Computed values

Sr2CaAl2P4 in C2/m by r2SCAN meta-GGA → vibrational free energy (50 K) 40 meV/atom, vibrational free energy (100 K) 37 meV/atom, vibrational free energy (200 K) 22 meV/atom, vibrational free energy (298 K) -3 meV/atom, vibrational free energy (600 K) -120 meV/atom, vibrational free energy (1000 K) -335 meV/atom